At the DFT-r2SCAN level, InTl3Ba4Sb4 (space group Cm) shows a computed band-gap energy of 0.9 eV.

According to DFT-HSE06, VLi3Se4 (space group P-43m) has a computed band-gap energy of 2.6 eV.

At the DFT-HSE06 level, Pt2Y2Te (space group P-6m2) shows a computed band-gap energy of 0.0 eV.

At the DFT-PBEsol level, Ta2CO (space group P4/mmm) (lattice fixed to that of Zr2CO) shows a computed band-gap energy of 0.0 eV.

According to DFT-HSE06, ScBiO3 (space group R-3) (at 2 GPa) has a computed band-gap energy of 3.4 eV.

According to mBEEF, HfGeO4 (space group I41/amd) has a computed band-gap energy of 5.1 eV.

According to DFT-r2SCAN, InZn2NO2 (space group Cmc21) (lattice fixed to that of Zn2GaNO2) has a computed band-gap energy of 0.8 eV.

At the DFT-HSE06 level, zinc metatitanate (space group P-1) (+2% equibiaxial strain in (001)) shows a computed band-gap energy of 5.0 eV. Measurements on unstrained ZnTiO3 (R-3) find a band gap of 3.1 eV.

At the DFT-HSE06 level, Bi3AgS6 (space group P-1) (-0.8% uniaxial deformation along [010]) shows a computed band-gap energy of 0.0 eV.

According to optB88-vdW, Cu2Na4PSb (space group Amm2) has a computed band-gap energy of 0.7 eV.

According to OFR2, Y2MgO4 (space group Fd-3m) has a computed band-gap energy of 3.9 eV.

According to HISS, Hg8Se5Te3 (space group P3m1) (lattice fixed to that of Cd8Se5Te3) has a computed band-gap energy of 0.0 eV.

According to DFT-r2SCAN, SrNi2Si2N (space group I4/mmm) (+3% uniaxial strain along [100]) has a computed band-gap energy of 0.0 eV.

At the N12-SX level, Ge3Sn (space group P-3m1) shows a computed band-gap energy of 0.0 eV.

According to DFT-HSE06, boron arsenate (space group F-43m) has a computed band-gap energy of 6.1 eV.

According to DFT-HSE06, PbAgLa (space group P63mc) has a computed band-gap energy of 0.0 eV.